Simulation summary

Formula & System & Theory & Remark & Surface excess energy per unit area relative to the parent crystal and gaseous O$_{2}$ at 0 K, averaged over both sides [J/m^2] & E$_{rel}$ w.r.t. monoclinic P21/c bulk and O$_{2}$(g) at 0 K [meV per cation] & Difference in vacuum energy level, positively poled face minus negatively poled face [eV] \\
\hline
a free-standing (011) film of 8 cation layers cut from polar orthorhombic (Pca21) Hf0.5Zr0.5O2 & polar axis c, Hf and Zr in alternate planes, with 1 × (O added as a peroxide) on each face per 37 Å² cell, faces named by its polarization as cut & HSE06 on r²SCAN+rVV10 geometries & not checked against measurements; the film left that phase as it relaxed, and what it became depends on the search & 1.338 & 457.8 & 0.01 \\